Simulation summary

Q: What does DFT-r2SCAN give for an O atom (bonded to 2 In, 1 Ga and 1 Zn; 3.03 Å from the defect) at an O vacancy holding one H (charge -1; as H on metal; the missing O was bonded to 1 In, 1 Ga and 2 Zn; nearest metals Ga at 1.7 Å, Zn at 1.9 Å, In at 2.4 Å, Zn at 2.5 Å and Ga at 3.5 Å) in amorphous InGaZnO4 (cooled at 3 K/ps) (remark: not checked against measurements; a learned potential made the glass; it may ionize in a larger cell; metals trap two of the electrons, and in HSE06 such forms are almost never as stable as charge +1; without the cell's charged background, about 0.2 eV higher per unit of positive charge; with the core hole its sign may differ)?
A: The initial-state O 1s binding-energy shift (relative to its element's mean in the defect-free film) is -0.08 eV and the initial-state O 1s binding-energy shift (relative to the same atom without the defect) is -0.39 eV.